Computed values

hexagonal LiBaAs (space group P-6m2, hexagonal); PBE; a 4.550 angstrom; cell length c 4.620 angstrom; volumetric mass density 4.395 g/cc; average nearest-neighbor distance 2.917 angstrom; shortest Ba nearest-neighbour distance 3.498 angstrom; longest center-to-vertex distance in the Ba coordination polyhedron 3.498 angstrom
cubic AlGa<sub>3</sub>Sb<sub>4</sub> (space group P-43m, cubic), under uniaxial strain of +2.4% in the [111] direction; PBE; a 6.253 angstrom; volumetric mass density 4.913 g/cc; average nearest-neighbor distance 2.700 angstrom; shortest Sb nearest-neighbour distance 2.699 angstrom; longest center-to-vertex distance in the Sb coordination polyhedron 2.732 angstrom; strain averaged over the two transverse directions -0.374 %
rhombohedral Ge<sub>2</sub>C<sub>3</sub> (space group R3m, rhombohedral), -1% (0001) biaxial strain; rVV10; a 2.894 angstrom; cell length c 47.48 angstrom; volumetric mass density 5.245 g/cc; average nearest-neighbor distance 1.801 angstrom; shortest Ge nearest-neighbour distance 1.869 angstrom; longest center-to-vertex distance in the Ge coordination polyhedron 2.553 angstrom
fluorite-type CoSi2 (space group Fm-3m), at 6 GPa; PBE; a 5.304 angstrom; volumetric mass density 5.123 g/cc; average nearest-neighbor distance 2.297 angstrom; shortest Si nearest-neighbour distance 2.297 angstrom; longest center-to-vertex distance in the Si coordination polyhedron 2.297 angstrom; relative change in volume ΔV/V<sub>0</sub> -3.072 %; vs experimental value: CoSi2 (cubic, Fm-3m) at ambient pressure: density 4.95 g/cm³; CoSi2 (fluorite, Fm-3m) at ambient pressure: a = 5.36 Å (298 K)